Calculated properties

## marcasite-type RuP2 (space group Pnnm), Co substituting for Ru, 1 in 8
PBE results
substitutional energy: 0.6 eV

## RuCuAl12 (space group Amm2, No. 38), Cd on the Al site (next to 9 Al and 2 Ru), 1 out of 48
SevenNet-0 (machine-learned potential) results
substitutional energy: 0.5 eV

## ordered W0.5Mo0.5S1.5Se0.5 (space group P3m1, No. 156), Sb on the Mo site, 1 out of 4
rVV10 results
remark: doubtful: it includes the strain energy of another functional's geometry
substitutional energy: 5.3 eV

## ordered Si0.5Ge0.5 (space group P-3m1, No. 164), Sb on the Si site, 1 out of 18
PBE results
substitutional energy: 0.8 eV

## LiCl (lithium chloride) (space group R-3m, No. 166), Cd on the Li site, +1% biaxial strain in the (111) plane, 1/16 doping
PBEsol results
substitutional energy: 4.0 eV

## ordered InSe0.5S0.5, Sb on the Se site in a sheet, 1 out of 8
WC results
remark: doubtful: it includes the strain energy of another functional's geometry
substitutional energy: 2.2 eV

## Ge2Si (space group P-1, No. 2), B on the Ge site (site 3 of 4), 1 out of 16
SevenNet-0 (machine-learned potential) results
substitutional energy: 1.1 eV

## rutile-type silica, Ge on the Si site, 1 out of 8
PBEsol+D3 results
remark: doubtful: it includes the strain energy of another functional's geometry
substitutional energy: 3.8 eV

## Sn2PtSSe5 (space group P3m1), As substituting for S, 1 in 4
MACE-MPA-0 (machine-learned potential) results
remark: doubtful: it includes the strain energy of another functional's geometry
substitutional energy: 0.0 eV

## AlCu (space group P-6m2, No. 187), Co on the Cu site, 1 out of 18
optB88-vdW results
remark: doubtful: it includes the strain energy of another functional's geometry
substitutional energy: -0.8 eV

## ordered InGa0.5Al0.5O3 (space group P-6m2, No. 187), Hg on the Al site, 1 out of 4
MACE-MPA-0+D3(BJ) (machine-learned potential) results
substitutional energy: 7.6 eV

## Sn2SiGe3 (space group P3m1, No. 156), In on the Sn site (next to 3 Ge and 1 Si), 1 out of 8
MS2 results
remark: doubtful: it includes the strain energy of another functional's geometry
substitutional energy: 0.4 eV

## potarite (PdHg) (space group P4/mmm), Cd substituting for Hg, 1 in 16
SCAN results
remark: doubtful: it includes the strain energy of another functional's geometry
substitutional energy: -0.6 eV

## CuAlTe2 (copper aluminum ditelluride) (space group R-3m, No. 166), Pb on the Cu site, 1 out of 7
SCAN results
remark: doubtful: it includes the strain energy of another functional's geometry
substitutional energy: -0.1 eV

## BeGeAs2 (space group R3m, No. 160), Ga on the Ge site, 1 out of 7
PET-MAD-S 1.6 (machine-learned potential) results
substitutional energy: -0.6 eV

## Zr3CN2 (space group P-3m1, No. 164), Pb on the Zr site (next to 6 N), 1 out of 12
LDA results
remark: doubtful: it includes the strain energy of another functional's geometry
substitutional energy: 7.0 eV

## VNbC2 (space group P-6m2, No. 187), N on the C site, 1 out of 18
PBEsol results
substitutional energy: -2.3 eV

## Ga4Te3Se (space group P3m1), P substituting for Te (site 2 of 3), 1 in 12
r2SCAN+D3(BJ) results
remark: doubtful
substitutional energy: 0.8 eV

## Cu3AsSe4 (space group I-42m), W substituting for As, 1 in 4
PBE results
substitutional energy: 0.2 eV

## HfSiC2 (space group Cm, No. 8), Sc on the Hf site (site 1 of 2), (11-20) biaxial strain ε∥ = -1.5% (ordered-cell indexing), 1 of 8 sublattice sites
PBE results
substitutional energy: 1.0 eV

## ordered Si0.5Sn0.5 (space group P1, No. 1), B on the Si site (site 4 of 4), 1 out of 16
PBE results
remark: doubtful: it includes the strain energy of another functional's geometry
substitutional energy: 0.9 eV

## ordered In0.5Al0.5P0.75Sb0.25 (space group Pm, No. 6), As on the P site (site 2 of 3), 1 out of 12
PBEsol results
substitutional energy: 0.1 eV

## zinc-blende ZnS, As on the S site, 1 out of 16
PBEsol+D3 results
substitutional energy: 2.9 eV

## MoGeSi (space group I4mm, No. 107), Ga on the Ge site, 1 out of 9
PBE results
remark: doubtful: it includes the strain energy of another functional's geometry
substitutional energy: -0.1 eV